Simulation summary

With scalar-relativistic PBE0, we obtain for the Ne + Cr system (two neutral atoms in free space) (lowest electronic state found, relative to the separate atoms) (remark: not checked against measurements) an interaction energy ΔE_int at 2.6 Å of 0.158 eV and an interaction energy ΔE_int at 2.8 Å of 0.093 eV.
With r²SCAN+rVV10, we obtain for the reaction Mo(MeCp)(CO)2(NO) → O* + C8H7MoNO2* (Mo(MeCp)(CO)2(NO) = dicarbonyl(methylcyclopentadienyl)(nitrosyl)molybdenum) at a full inhibitor layer of acetic acid (bound by AcOH → C2H3O2* + ½ H2; 5.6 per nm²), less one molecule per cell, on bare TiN(100) slab (1.78 nm² cell) (remark: not checked against measurements; its electronic state is in doubt) an activation barrier from the adsorbed state of 0.41 eV and a final-state energy with products adsorbed, relative to reactants at infinite separation of -2.66 eV.
With r²SCAN, we obtain for the nitrogen-lithium pair (N_O–Li_Zn) in InGaZnO4 (No. 10) (with its cations ordered, in its lowest form at each charge) (remark: the pair may not be bound; one charge would lose its carrier to a band; not checked against measurements) an ε(−1/−2) − Ev of 1.99 eV, a pressure coefficient of ε(-1/-2) − EV of -9 meV/GPa and a d[EC − ε(-1/-2)]/dP of 29 meV/GPa.
With r²SCAN, we obtain for ZrO2:Ge (Pca2₁, Ge on 6.25% of cation sites) ((111) film at 0% biaxial strain, one quasi-random Zr30Ge2O64 cell, uniform polarization reversal with oxygen crossing the cation planes, through Pbcm) (remark: not checked against measurements) a polarization reversal barrier of 168.2 meV per formula unit, a ΔE(reversed − initial), same dopant site occupancy of 0.2 meV per formula unit and a Ps = ΔP/2 along the c axis of 79.1 μC/cm².
Calculations on the C2H5* → CH3* + CH2* reaction on nickel-terminated δ-Ni2Si(100) (axes b < a < c) with harmonic transition-state theory on rev-vdW-DF2 (remark: this method missed its lab check on barriers) yield a decadic logarithm of the forward rate coefficient in s⁻¹ at 200 °C of 3.1, a decadic logarithm of the forward rate coefficient in s⁻¹ at 300 °C of 4.9, a decadic logarithm of the forward rate coefficient in s⁻¹ at 400 °C of 6.2 and a log10 of the reverse rate coefficient in s⁻¹ per surface site at 300 °C, for unit coverages of the reacting species of 8.0.
Calculations on wurtzite-type AlN with dysprosium substituted on 33.3% of the cation sites (stress-free, one quasi-random Al32Dy16N48 cell) with HSE yield an open-circuit LA velocity along c, vL^D of 6.82 km s⁻¹.
Calculations on the gas-phase reaction S(OiPr)2 → S(OiPr) + OiPr with PBE0-D3(BJ) yield a r(S-O), leaving ligand, reactant geometry of 1.626 angstrom, a total Mayer-Wiberg bond order to the leaving ligand of 0.91, a reciprocal of the compliance constant of the bond that breaks of 404 N/m, a net Bader charge on the leaving group in the reactant of -0.57 e and an unrelaxed electronic dissociation energy of 279 kJ/mol.
Calculations on gaseous WClBr⁺ (quartet, cation of: bromochlorotungsten) with ωB97X-D3(BJ) yield a vibrational zero-point energy of 0.054 eV.
With r²SCAN+rVV10, we obtain for Ce-doped Pca21 HfO2, 12.5% of cation sites, with (100)-layered dopants occupying adjacent cation planes in sequence (stress-free, Hf28Ce4O64 cell, uniform polarization reversal with oxygen crossing the cation planes, through Pbcm) a mean anion displacement relative to the cations of 0.709 angstrom and an effective charge of an anion over its travel of -2.06 e.
Calculations on a supported Co_5 cluster on bare GaN(10-10) (lowest form found, unreacted with the surface) with GGA-PBEsol (remark: the same calculation in r2SCAN+rVV10 missed its lab check; its magnetic state differs between methods) yield a binding energy per atom relative to isolated adatoms (positive = bound) of 1.38 eV, a detachment energy of one atom to an isolated adatom of 1.79 eV, a per-atom energy with the bulk metal as zero of 1.61 eV, a cohesive energy per atom of the adsorbed cluster, including its bonding to the surface, vs. free atoms (positive = bound) of 4.21 eV and a fragmentation energy into adsorbed clusters of 3 and 2 atoms of 1.18 eV.
With transition-state theory on optB88-vdW//r²SCAN+rVV10, we obtain for tetrakis(dimethylamido)titanium adsorbed on a full inhibitor layer of acetylacetone (enol) (bound by Hacac + NH2* → C5H7O2* + NH3; 3.4 per nm²) on amorphous Si3N4 with 4.3 NH2 and 4.3 NH per nm² (1.16 nm² cell, gas at 10 Pa) (remark: not checked against measurements; one patch of a glass that a learned potential made; the slab has a lower form; with estimated vibrations) a log10(θ) at adsorption-desorption equilibrium for the intact molecule, 250 °C, reactions ignored of -6.3.
Calculations on the gas-phase reaction GeHEt3 → GeEt3 + H with CCSD(T)//PBE0-D3(BJ) yield a reaction enthalpy for bond cleavage at 298 K of 360.3 kJ/mol.
Calculations on InGaZnO4 in the R3m structure with 25% Nb occupancy of the Ga positions (dopant density 3.1×10²¹ cm⁻³) (crystal with Ga and Zn in separate layers, periodic array of neutral dopants, at the undoped r2SCAN lattice, site symmetry m, no spin-orbit coupling) with LAK on r²SCAN geometries (remark: the same calculation in HSE06 missed its lab check; another form is close in energy, and other methods may prefer it; dopant states pin the Fermi level, so the carrier count is an estimate) yield a calculated change in Eg with doping (host-like valence edge to host-like conduction edge) of 0.226 eV.
With r²SCAN+rVV10, we obtain for C2H4 adsorbed on bare Rh(111) (coverage 1.01 per nm², intact) a deformation energy of the surface of 0.20 eV, a molecular deformation energy on adsorption of 0.52 eV, an interaction energy between the distorted adsorbate and distorted surface of -2.21 eV, a non-local van der Waals contribution to the adsorption energy of -0.29 eV, a zero-point vibrational energy difference upon adsorption of 0.05 eV and a highest harmonic wavenumber of the adsorbate of 3160 cm⁻¹.
Calculations on P42/nmc tetragonal ZrO2 containing 6.25% yttrium and 6.25% tantalum on the metal sites (stress-free, one quasi-random Zr28Y2Ta2O64 cell) with r²SCAN+rVV10 yield a calculated density of 6.327 g/cm³ and an effective polar phonon wavenumber of 211 cm⁻¹.
With PBEsol ΔSCF on r²SCAN+rVV10 geometries, we obtain for a surface O atom (bonded to H and 2 Al, and to Al of the adsorbate; donating an H bond to O; 0.2 Å above the adsorbate-free surface's top heavy atom) beside the adsorbed product of the step O-SiMe3* + Al2Me6 → O-Al2Me5* + SiMe4 (earlier: SiMe3(NMe2) binds at O-H and loses NMe2 as HNMe2) on surface-hydroxylated (0001) α-Al2O3 (areal density of bridging OH = 15.3 nm⁻²) (coverage 0.73 per nm²) (remark: its lab check passed, but had no case like this; the product may have lower forms) an O 1s BE (vs. E_vac of the adsorbate-free surface, one-point calibration to experiment) of 536.14 eV and an O 1s relative binding energy (substrate line set to zero) of 1.80 eV.
With r²SCAN ΔSCF on r²SCAN+rVV10 geometries, we obtain for a C atom (bonded to H, 2 C and La; one of 15 alike) of intact adsorbed LaCp3 on hydroxylated α-cristobalite SiO2(101) (single silanols, 4.9 OH/nm²) (coverage 0.61 per nm²) (remark: not checked against measurements) an initial-state part of the C 1s shift (relative to C bonded to H, 2 C and La in gaseous LaCp3) of 0.04 eV.
With HSE06-D3//r²SCAN+rVV10, we obtain for SiHMe3 adsorbed on hydroxylated monoclinic ZrO2(-111), with 4.5 bridging OH per nm² (coverage 0.75 per nm², intact) (remark: not checked against measurements) an adsorbate binding energy Eb (more negative = stronger binding) of -0.87 eV.
Calculations on the reaction SiH2Cl2(g) → SiHCl2* + H* (dissociative adsorption) at the two atoms of one dimer (bare Ge and bare Ge) on adsorbate-free Si(001)-(2×1) surface whose three outermost layers are germanium (2.36 nm² cell) with transition-state theory on HSE06-D3(BJ)//r²SCAN+rVV10 (remark: r2SCAN+rVV10 missed its lab check on barriers) yield a log10 of the rate coefficient in s⁻¹ for crossing the barrier out of the adsorbed state at 800 °C of 9.1 and a log10 of the rate coefficient in s⁻¹ for crossing the barrier out of the adsorbed state at 1000 °C of 9.6.
With harmonic transition-state theory on RPBE//rev-vdW-DF2, we obtain for the reaction between adsorbed H2O and one oxygen adatom to yield 2 surface-bound OH species on the Co/Si-terminated (110) face of CoSi2 a base-10 logarithm of the per-site forward rate constant in s⁻¹ at 200 °C and unit coverages of 8.8, a base-10 logarithm of the per-site forward rate constant in s⁻¹ at 300 °C and unit coverages of 9.2, a base-10 logarithm of the per-site forward rate constant in s⁻¹ at 400 °C and unit coverages of 9.5 and a log10 of the reverse rate coefficient in s⁻¹ per surface site at 300 °C, for unit coverages of the reacting species of 9.5.
Calculations on the elementary step SiH3Cl* → SiH3* + Cl* on the Si-terminated (011) surface of PtSi (axes b < a < c) with harmonic transition-state theory on RPBE//rev-vdW-DF2 yield a log10 of the reverse rate coefficient in s⁻¹ per surface site at 300 °C, for unit coverages of the reacting species of -5.9 and a log10 of the probability of reaction per surface impingement from the gas at 300 °C of -11.2.
Calculations on a Hf atom (in Cl3Hf; bonded to 3 Cl, and to 3 O of the surface) of the adsorbed product of the step O-H* + HfCl4 → O-HfCl3* + HCl on hydroxylated monoclinic HfO2(-111), with 2.3 terminal OH and 2.3 bridging OH per nm² (coverage 0.76 per nm²) with HSE06 ΔSCF on r²SCAN+rVV10 geometries (remark: its lab check passed, but had no case like this; the product may have lower forms; less sure for a transition metal in a compound) yield a Hf 4f7/2 relative binding energy (substrate line set to zero) of 0.68 eV.
Calculations on Sc,Nb-codoped polar orthorhombic HfO2 (Pca2₁) with 6.25% Sc and 6.25% Nb on the cation sites (stress-free, one quasi-random Hf28Sc2Nb2O64 cell) with HSE06 on r²SCAN+rVV10 geometries (remark: not checked against measurements) yield a calculated VBM–CBM gap (counting any defect levels) of 4.68 eV.
Calculations on the Ti + Os system (two neutral atoms in free space) (lowest electronic state found, head-on collision, by centre-of-mass energy) with scalar-relativistic PBE0 (remark: not checked against measurements; lacks spin-orbit coupling, which matters here) yield a classical turning point at 1 eV of 1.527 angstrom, a classical turning point at 3 eV of 1.486 angstrom, a classical turning point at 10 eV of 1.390 angstrom, a classical turning point at 30 eV of 1.248 angstrom and a classical turning point at 100 eV of 1.043 angstrom.
With LC-ωPBE-D3(BJ)/SMD//B3LYP-D4, we obtain for the aqueous cleavage of the Ge-Ge bond of GeH2(OH)-GeH3 (a cluster model of germanium) by F⁻ (3 further explicit waters, etchant at 1 mol/L, associative path) (remark: this method missed its lab check; ωB97M-V's barriers for Ge and SiGe are far above those from measured etch rates) a Δ‡G at 25 °C (greatest increase from the reactants or any preceding local minimum) of 141.2 kJ/mol and a log10 of the pseudo-first-order Eyring rate constant per bond in s⁻¹ at 25 °C and 1 mol/L etchant of -11.9.
Calculations on a Ga atom (bonded to 4 O; 3.94 Å from the defect) at interstitial H (charge -1; as H on metal; nearest metals Zn at 1.7 Å, In at 2.0 Å, In at 2.6 Å, Zn at 3.0 Å and Ga at 3.1 Å) in amorphous indium gallium zinc oxide with an atomic ratio of In:Ga:Zn = 1:2:1 with r²SCAN (remark: such values missed their lab check; a learned potential made the glass; usually not the lowest form at this charge) yield a ⁷¹Ga C_Q of -11.5 MHz and an electric-field-gradient (EFG) asymmetry η of 0.34.
Calculations on the gas-phase reaction of MoCl4 with H2 giving the oxidative-addition product MoH2Cl4 with r²SCAN-D4//ωB97X-D3(BJ) (remark: the same calculation in ωB97M-V missed its lab check on transition metals' reaction enthalpies) yield a heat of reaction ΔH at 298 K of 128.6 kJ/mol.
Calculations on the hydrogen-vacancy pair (H_i–Va_Al) in wurtzite AlN (No. 186) (charge 0, spin 1, about Cs symmetry, nucleus: H with 1 N at 1.03 Å, part of the defect, 2.65 Å from the atom with the most spin) with HSE yield a ¹H isotropic hyperfine coupling constant of 0.72 MHz, an electron–nuclear dipolar coupling A_dip of ¹H (A∥ = A_iso + 2A_dip) of -1.32 MHz, an integrated spin magnetization in the atom's Voronoi volume of 0.009 electrons and a spin-up minus spin-down p occupation in the atom's PAW sphere of -0.001 electrons.
With r²SCAN on r²SCAN+rVV10 geometries, we obtain for reacted SiMe3(NHSiMe3) (split into C4H13NSi2 (on Ir) and 2 × CH3 (on Ir)) on pristine iridium (111) substrate (coverage 0.98 per nm²) (remark: other products may be lower) a work function of the adsorbate-covered surface of 3.91 eV.
Calculations on an In atom (bonded to 7 O; to 5 O without the defect; 3.30 Å from the defect) at interstitial H (charge -1; as a hydroxyl; nearest metals Ga at 2.5 Å, In at 2.7 Å, In at 3.0 Å, In at 3.0 Å and In at 3.3 Å) in amorphous In-Ga-Zn oxide (In:Ga:Zn = 3:1:1) with LAK on r²SCAN geometries (remark: such values missed their lab check, which had only other elements; a learned potential made the glass; it may ionize in a larger cell; metals trap two of the electrons, and in HSE06 such forms are almost never as stable as charge +1; includes a lasting rearrangement of the glass; the sign means little, as η is near 1) yield a quadrupole coupling constant C_Q of ¹¹⁵In of -228 MHz.
Calculations on adsorbed AlCp(N(CH3)2)2 on the Al–Ir-terminated (110) surface of IrAl with rev-vdW-DF2 (remark: this method missed its lab check) yield a ΔEf (reference: Al(N(CH3)2)2Cp gas) of -3.62 eV and a formation energy (reference phases: Al(s), CH4(g), NH3(g), H2(g)) of 5.60 eV.
With a mean-field microkinetic model on optB88-vdW//rev-vdW-DF2 (worse than guessing on published processes), we obtain for thermal ALD of Mo on Mo(110) from Mo(CO)6, then HCHO (doses: 10 Pa for 2 s then 100 Pa for 10 s, with 5 s purges) (remark: this model missed its lab check; the model has no sink for the precursor's carbon, so any that stays limits growth; saturation is unsure, as dense layers rebuild the surface; no growth of Mo, with solid C favoured; that may be false, as this functional puts deposition too far uphill) a net Mo growth per cycle at 100 °C of 0.00 atoms/nm² and a net Mo growth per cycle at 200 °C of 0.00 atoms/nm².